First-principles data

## Bi1 La1 (Fm-3m, #225)
PBEsol results
mean density of states in a window of roughly ±0.4 eV centred on EF: 0.224 states/eV per atom

## rock salt TaC, (001) biaxial strain, ε∥ = +1.6%, ε⊥ = 0
rVV10 results
computed energy band gap: 0.0 eV

## C1 Hf1 N2 Ti3 (P1, #1)
GFN1-xTB (tight binding) results
volume per atom: 11 Å3/atom

## Cu1 Te2 Ti6 (P-62m, #189)
PBEsol results
computed energy band gap: 0.0 eV

## Co4 Mn1 S8 V1 (R3m, #160)
PBEsol results
remark: doubtful
net spin moment: 0.1 μB/atom

## Ge1 P1 Te2 Zr2 (P-4m2, #115), at the lattice parameters of Zr2GeAsTe2
rev-vdW-DF2 results
mean density of states in a window of roughly ±0.2 eV centred on EF: 0.334 states/eV per atom

## rock salt InP (Fm-3m, #225), biaxially strained by -1.5% in the (001) plane
HSE06 results
mean density of states in a window of roughly ±0.2 eV centred on EF: 0.400 states/eV per atom
avg. Fermi velocity vF: 8.277 10⁵ m/s
strain energy per atom: 4.484 meV/atom
average in-plane stress (tensile positive): -2.620 GPa

## Si3Se4 (C2/m)
r2SCAN results
volume per atom: 21 Å3/atom

## Ca1 Mn1 Ru1 Si2 (I-4m2, #119), magnetic ordering: UUD
HSE06 results
mean density of states in a window of roughly ±0.4 eV centred on EF: 0.365 states/eV per atom
spin polarization P close to the Fermi level: -1.07 %
largest atomic spin magnetic moment: 3.464 μB

## TiCuPtAl (F-43m)
HSE06 results
lowest Γ-point phonon frequency excluding acoustic modes (imaginary reported as negative): 100.1 cm^-1

## ordered Sn1.5Si1.5Pb (P3m1, #156), at p = 2 GPa
r2SCAN results
volume per atom: 29 Å3/atom

## C3 O2 (Cmce, #64)
r2SCAN results
electron effective mass: 1.52 m0

## Ag5 Au3 (P2/m, #10)
HSE06 results
ΔEf: 0.0 eV atom⁻¹

## Co2 Fe3 Mn2 (Cm, #8), +3.6% [010]/[001] shear strain
r2SCAN results
remark: doubtful
strain energy per atom: 4.065 meV/atom
shear stress: 2.934 GPa

## As1 K1 Sr1 (P4/nmm, #129)
PET-OMAD-S+D3(BJ) (machine-learned potential) results
lowest Γ-point phonon frequency excluding acoustic modes (imaginary reported as negative): 32.80 cm^-1

## Al2 O1 Ti6 (P-3m1, #164)
vdW-DF-cx results
ΔEf: -0.9 eV atom⁻¹